- surface reaction MoOCl4_ads → MoCl4_ads + O_ads on Mo(110) with 14.3 × 10¹⁴ cm⁻² of preadsorbed Al, slab area 1.12 × 10⁻¹⁴ cm² per cell: optB88-vdW//rev-vdW-DF2 (remark: the same calculation in rev-vdW-DF2 missed its lab check on clean surfaces' barriers; it may split as it lands; the saddle has no imaginary mode on a rigid slab) activation energy from the adsorbed reactant 0.40 eV
- GaAs (gallium monoarsenide) (F-43m), substitutional Sb on the As site at the Ga-core 30° Shockley partial, Burgers vector 1/6⟨112⟩, line along ⟨110⟩, glide plane (111), core structure: glide set, with its core atoms paired along the line, one defect per 16.0 Å of line: DFT-r2SCAN d_min(Sb–X) in bulk, X = any neighboring atom, charge state 0 2.59 Å, Löwdin charge of Sb in the bulk, charge state 0 0.22 e, relaxation volume Ω_rel in the bulk for charge state 0 11.3 Å3